Simulation summary

With PBEsol on r2SCAN geometries, we obtain for Au migration by the vacancy mechanism in Ni2Al3 (space group P-3m1) (on Al's site, paired with a vacancy of Al) (remark: the same calculation in r2SCAN missed its lab check) an extrinsic diffusion activation energy (fixed vacancy concentration) of 0.82 eV.
With RPBE on r2SCAN geometries, we obtain for Pt diffusing by the vacancy mechanism in AlSc (space group Pm-3m, No. 221) (substituting for Al, as a complex with a vacant Al site) (remark: the same calculation in r2SCAN missed its lab check; the whole cell distorts, so it may depend on the cell's size; an upper bound) an extrinsic diffusion activation energy (fixed vacancy concentration) of 2.18 eV.